DFT results

Formula	Space group	Functional	Result
LiAlSiTe4	I-4	r2SCAN+rVV10	ρ_calc 4.32 g/cc; decomposition energy (negative if stable) 17 meV per atom; E_coh 3.38 eV/atom
MgCd4O5	I4/mmm, tetragonal	r2SCAN+rVV10	ρ_calc 7.47 g/cc; decomposition energy (negative if stable) 62 meV per atom; E_coh 3.73 eV/atom
TlTiTe2	P63/mmc, hexagonal	r2SCAN	ρ_calc 7.19 g/cc; decomposition energy (negative if stable) 26 meV per atom; E_coh 3.48 eV/atom; density of states at the Fermi energy 0.30 per eV per atom
SrW2O7	P-1, triclinic	r2SCAN	ρ_calc 6.66 g/cc; decomposition energy (negative if stable) 66 meV per atom; E_coh 6.36 eV/atom